Simulation summary

Task: estimate the r2SCAN on HSE06 geometries result for the tin–lithium complex (Sn<sub>Hf</sub>–Li<sub>i</sub>) in monoclinic HfO<sub>2</sub> (charge 0, spin 1/2, about C1 symmetry, nucleus: Sn with 6 O at 2.05 to 2.45 Å and 1 Li at 2.40 Å, part of the defect and with the most spin) (remark: this charge is never the stable one).
Answer: net spin on the atom (in its Voronoi cell) 0.381 electrons

Task: estimate the harmonic transition-state theory on optB88-vdW//rev-vdW-DF2 result for the reaction CH3OH* + F* → CH3O* + HF* on Ru(0001) precovered with 11.8 F per nm² (1.02 nm² cell) (remark: the same calculation in rev-vdW-DF2 missed its lab check on clean surfaces' barriers; only an estimate, as no saddle converged).
Answer: log10 of the forward rate constant in s⁻¹ (200 °C, per site at unit coverages) 2.8, log10 of the forward rate constant in s⁻¹ (300 °C, per site at unit coverages) 4.6 and log10 of the forward rate constant in s⁻¹ (400 °C, per site at unit coverages) 5.8

Q: What does PBE0-D3(BJ)/SMD//B3LYP-D4 give for the aqueous oxidation of the Si-Sb bond of SiH2(OH)-SbH2 (a cluster model of antimony-doped silicon) by HO2⁻ (3 additional explicit water molecules, 1 M etchant, stepwise oxidation) (remark: this method missed its lab check)?
A: The Gibbs energy barrier at 25 °C (largest rise from the reactants or any minimum reached first, even off the path) is 42.1 kJ/mol and the log10 of the Eyring rate per bond in s⁻¹ (25 °C, 1 mol/L of etchant) is 5.4.

Task: estimate the r2SCAN on r2SCAN+rVV10 geometries result for a surface W atom (bonded to H and 10 W, and to C and Pt of the adsorbate; 0.1 Å above the adsorbate-free surface's top heavy atom) beside intact adsorbed Pt(MeCp)Me3 on clean (110) surface of tungsten (adsorbate coverage of 0.88 per nm²) (remark: partly dissociated, with a bond stretched by over 18%; at best metastable, as a reacted form is lower).
Answer: Bader charge of W (ground state) 0.30 e and Bader charge of W (with the core hole, counting its charge) -0.30 e

Task: estimate the r²SCAN result for cleavage along the (0001) plane of aluminum nitride AlN [P6<sub>3</sub>mc] (wurtzite phase, 1.90 Å gap between atomic planes at the cut, one surface ending in Al, the other in N) (remark: may depend on the slab's thickness).
Answer: largest atomic magnetic moment (rigidly separated, far apart) 0.43 μB

Q: What does PBEsol on r2SCAN geometries give for palladium diffusion via vacancies in titanium nitride Ti<sub>2</sub>N [P4<sub>2</sub>/mnm] (substituting for Ti, as a complex with a vacant Ti site) (remark: the same calculation in r2SCAN missed its lab check)?
A: The activation energy of diffusion at a fixed vacancy concentration is 1.76 eV.

Task: estimate the r2SCAN ΔSCF result for an O atom (of a hydroxyl; neighbours Ga at 1.95 Å (which has 5 O), Zn at 2.07 Å (5 O); H at 0.976 Å; 0.98 Å from the defect) at an O vacancy holding two H (charge +2; as one H on metal and a hydroxyl; the missing O was bonded to 2 Ga and 1 Zn; nearest metals Ga at 1.5 Å, Zn at 2.4 Å, Ga at 2.5 Å, Zn at 3.1 Å and Zn at 3.3 Å) in amorphous Ga-Zn oxide (Ga:Zn = 1:1) (remark: a learned potential made the glass; without the cell's charged background, about 0.2 eV higher per unit of positive charge).
Answer: core-level O 1s binding-energy shift (relative to its element's mean in the defect-free film) 1.24 eV

Q: What does r2SCAN-D4/SMD//B3LYP-D4 with no outer waters give for the formation of [Au(NO<sub>3</sub>)<sub>2</sub>]⁻ from [Au(NO<sub>3</sub>)(H<sub>2</sub>O)] and NO<sub>3</sub>⁻ in aqueous solution with release of H<sub>2</sub>O (ligand, in any protonation state: nitrate) (remark: the same calculation in ωB97M-V/SMD missed its lab check; the method's mean absolute error on like measurements is 10.1 log units)?
A: The log10 of the binding constant at 25 °C is 2.8.